{"formula": "amorphous phase of InGaZnO4 (270 K/ps quench)", "case": "O atom (bonded to 1 In, 1 Ga and 2 Zn; 2.91 Å from the defect) at an O vacancy (charge 0; the missing O was bonded to 1 In, 1 Ga and 2 Zn; nearest metals Ga at 1.5 Å, Zn at 1.8 Å, In at 2.3 Å, Zn at 2.6 Å and Ga at 3.4 Å)", "xc": "HSE06 on r2SCAN geometries", "remark": "such values missed their lab check; a learned potential made the glass; the structure isn't a minimum in HSE06; includes a lasting rearrangement of the glass; the sign means little, as η is near 1", "¹⁷O quadrupole coupling constant (C_Q) [MHz]": 2.44}